Computed values

monoclinic FeCo$_4$Pd$_3$Pt$_3$Cu (Pm) | MACE-MPA-0 (machine-learned potential) | shear modulus (Hill average): 85.97 GPa | Young's modulus (Hill average): 224.9 GPa | highest zone-centre vibration of the computed cell: 227.5 cm⁻¹ | energy of mixing from FeCo4Pt6Cu and FeCo4Pd6Cu in the Pmm2 structure: -10.87 meV/atom | Poisson's ratio (Hill average): 0.308 | longitudinal speed of sound in a polycrystal: 4.925 km/s
orthorhombic LaYbSe$_3$ (Cmcm) | SOGGA | shear modulus (Hill average): 33.05 GPa | Young's modulus (Hill average): 85.85 GPa | Poisson's ratio (Hill average): 0.299 | longitudinal speed of sound in a polycrystal: 4.017 km/s | transverse speed of sound in a polycrystal: 2.152 km/s | elastic Debye temperature: 243.0 K
tetragonal IrCoGa$_2$ (P4/mmm) | PET-OMat-S (machine-learned potential) | shear modulus (Hill average): 70.85 GPa | Young's modulus (Hill average): 188.8 GPa | elastic constant C11: 272.2 GPa | elastic constant C12: 149.1 GPa | elastic constant C13: 143.7 GPa | elastic constant C33: 273.4 GPa
monoclinic Ca$_2$Cu$_2$Ga (C2/c) | PET-MAD-S 1.6 (machine-learned potential) | shear modulus (Hill average): 24.00 GPa | Young's modulus (Hill average): 62.56 GPa | Poisson's ratio (Hill average): 0.303 | longitudinal speed of sound in a polycrystal: 4.351 km/s | transverse speed of sound in a polycrystal: 2.312 km/s | elastic Debye temperature: 281.1 K